DFT (PBEsol) predicts that interstitial H at the 60° dislocation with Burgers vector b = 1/2⟨110⟩ in Ir in Fm-3m (Burgers vector 1/2⟨110⟩, line along ⟨110⟩, glide plane (111), one defect per 8.1 Å of line) has a distance of the lowest-energy site from the dislocation core centre of 2.7 Å. r2SCAN meta-GGA gives the In vacancy at the In core of the 60° perfect dislocation in InP in F-43m (Burgers vector 1/2⟨110⟩, line along ⟨110⟩, glide plane (111), core structure: glide set, with a 5/7 ring and a single period, one defect per 16.7 Å of line) (remark: a neighbour fills the vacancy at the core or in the bulk) a distance r from the core center, most stable site, charge state -1 of 3.4 Å. RPBE predicts that interstitial Co at the basal ⟨a⟩ edge dislocation in Co in P63/mmc (Burgers vector 1/3⟨11-20⟩, line along ⟨1-100⟩, glide plane (0001), one defect per 8.7 Å of line) has a distance of the lowest-energy site from the dislocation core centre of 1.7 Å and an excess Voronoi volume of the lowest-energy site, evaluated in the undecorated dislocation core of 3.9 %.